compound, symmetry, theory, remark, result
AcMg6In2, P4/mmm, r2SCAN, -, In 5p orbital occupancy per atom 3.0; band center ε_5p − EF of occupied In states -2.16 eV
Mg8CoGa2, C2/m, r2SCAN, -, E_f 0.0 eV atom⁻¹
Cu6AmO8Cl, Fm-3m, r2SCAN, -, m(Am) 4.66 μ_B
CaSc2Cu3, P4/mmm, r2SCAN, "metallic, and in good metals electrons carry most of the heat", K/G 2.23; longitudinal speed of sound 4.87 km s⁻¹; sound velocity vT (shear mode) 2.58 km s⁻¹; average speed of sound 2.89 km s⁻¹; T_Debye 325 K; minimum phonon thermal conductivity 0.80 W m-1 K-1
Pt6AuB3, P1, r2SCAN, -, 400–700 nm absorption cross section per volume of a sphere in water in the small-particle limit 15 μm²/μm³; 700–1350 nm absorption cross section per volume of a sphere in water in the small-particle limit 5.0 μm²/μm³
cubic Laves phase PuRu2, -, r2SCAN, -, density of states at the Fermi level 1.45 per eV per atom
Ti4CrAu3, P4/mmm, r2SCAN, -, compression modulus 135 GPa
Ba6Nb5S17, P1, HSE06, -, calculated Eg 0.5 eV